Calculated properties

We ran PBEsol on the (100) RbNa<sub>2</sub>TaSe<sub>4</sub> surface (I-42m) (3.8-Å-thick slab) and found that its electron affinity is 3.39 eV.

When Cu<sub>2</sub>CdSiTe<sub>4</sub> (Aem2) is calculated with OFR2 (remark: doubtful: it includes the strain energy of another functional's geometry), the formation energy is -0.11 eV per atom.